Q: What does harmonic transition-state theory on optB88-vdW//rev-vdW-DF2 give for CHCHC* dissociation to CCHC* + H* at the (211) surface of iridium (remark: the same calculation in rev-vdW-DF2 missed its lab check on barriers)?
A: The decadic logarithm of the forward rate coefficient in s⁻¹ at 200 °C is 0.6, the decadic logarithm of the forward rate coefficient in s⁻¹ at 300 °C is 2.8, the decadic logarithm of the forward rate coefficient in s⁻¹ at 400 °C is 4.4 and the log10 of the reverse rate constant in s⁻¹ at 300 °C, per site at unit coverages is 5.1.

Q: What does harmonic transition-state theory on optB88-vdW//rev-vdW-DF2 give for the elementary step CCHC* + * → CHC* + C* on Ru(10-11) (remark: the same calculation in rev-vdW-DF2 missed its lab check on barriers)?
A: The decadic logarithm of the forward rate coefficient in s⁻¹ at 200 °C is 10.0, the decadic logarithm of the forward rate coefficient in s⁻¹ at 300 °C is 10.6, the decadic logarithm of the forward rate coefficient in s⁻¹ at 400 °C is 11.0 and the log10 of the reverse rate constant in s⁻¹ at 300 °C, per site at unit coverages is 3.2.

Task: estimate the harmonic transition-state theory on r2SCAN+rVV10//rev-vdW-DF2 result for SiH2Cl2* dissociation to SiH2Cl* + Cl* at the (110) surface of molybdenum (remark: the same calculation in rev-vdW-DF2 missed its lab check on barriers; it probably has a faster way to split).
Answer: decadic logarithm of the forward rate coefficient in s⁻¹ at 200 °C 12.6, decadic logarithm of the forward rate coefficient in s⁻¹ at 300 °C 12.6, decadic logarithm of the forward rate coefficient in s⁻¹ at 400 °C 12.6, log10 of the reverse rate constant in s⁻¹ at 300 °C, per site at unit coverages 3.2 and log10 of the fraction of gas-phase collisions with the surface that lead to reaction at 300 °C 0.0

Task: estimate the harmonic transition-state theory on rev-vdW-DF2 result for the reaction Rh(hfac)(CO)2* → Rh(CF3C(O)CC(CF3)O)(CO)2* + H* on Rh(211) (hfac: hexafluoroacetylacetonate) (remark: this method missed its lab check on barriers).
Answer: decadic logarithm of the forward rate coefficient in s⁻¹ at 200 °C 1.0, decadic logarithm of the forward rate coefficient in s⁻¹ at 300 °C 3.1, decadic logarithm of the forward rate coefficient in s⁻¹ at 400 °C 4.6, log10 of the reverse rate constant in s⁻¹ at 300 °C, per site at unit coverages 0.9 and log10 of the fraction of gas-phase collisions with the surface that lead to reaction at 300 °C 0.0